Calculated properties

Task: estimate the GGA-PBEsol result for PbSnSeTe (#160) (-1.2% biaxial strain in the (0001) plane).
Answer: strain normal to the (0001) plane 1.281 %

Task: estimate the GGA-PBE result for greenockite (CdS) (+0.8% biaxial strain in the (0001) plane).
Answer: strain normal to the (0001) plane -0.696 %

Q: What does GGA-PBE give for ordered In₀.₂₅Ga₀.₂₅Al₀.₅N (#156) (-1% biaxial strain in the (0001) plane)?
A: The strain normal to the (0001) plane is 0.498 %.

Task: estimate the r²SCAN+D3(BJ) result for BiBr₃ (#182) (-4.5% biaxial strain in the (0001) plane).
Answer: strain normal to the (0001) plane 5.255 %

Q: What does GGA-PBEsol give for MoRh (R-3m) (+2% biaxial strain in the (0001) plane)?
A: The strain normal to the (0001) plane is -1.059 %.

Q: What does GGA-PBEsol give for MoSnSi (#153) (-3% biaxial strain in the (0001) plane)?
A: The strain normal to the (0001) plane is 2.034 %.

Task: estimate the r²SCAN result for Zr₃Ge₃N₈ (#146) (+2% biaxial strain in the (0001) plane).
Answer: strain normal to the (0001) plane -1.052 %

Q: What does GGA-PBE give for hexagonal CsMgCl₃ (+1% biaxial strain in the (0001) plane)?
A: The strain normal to the (0001) plane is -0.140 %.

Q: What does PBE+D3(BJ) give for MoVS4 (P-6m2) (+1% biaxial strain in the (0001) plane)?
A: The strain normal to the (0001) plane is -0.350 %.

Q: What does GGA-PBEsol give for TiHf₃C₃N (#160) (-0.5% biaxial strain in the (0001) plane)?
A: The strain normal to the (0001) plane is 0.266 %.

Q: What does GGA-PBE give for ordered Sn₀.₂₅Si₀.₂₅Ge₀.₅ (#160) (+3% biaxial strain in the (0001) plane)?
A: The strain normal to the (0001) plane is -1.105 %.

Q: What does GGA-PBEsol give for Co₉Cu₅ (#156) (-2.4% biaxial strain in the (0001) plane)?
A: The strain normal to the (0001) plane is 1.566 %.

Task: estimate the GGA-PBEsol result for Ag₂InSn (#156) (+1% biaxial strain in the (0001) plane).
Answer: strain normal to the (0001) plane -0.862 %

Task: estimate the rev-vdW-DF2 result for ZrSnPtSe₆ (#146) (-1.6% biaxial strain in the (0001) plane).
Answer: strain normal to the (0001) plane 1.849 %

Q: What does GGA-PBE give for ordered AlAs₀.₅Sb₀.₅ (#160) (+0.75% biaxial strain in the (0001) plane)?
A: The strain normal to the (0001) plane is -0.361 %.

Task: estimate the GGA-PBE result for ordered Al₀.₅Ga₁.₅O₃ (#146) (-1% biaxial strain in the (0001) plane).
Answer: strain normal to the (0001) plane 0.655 %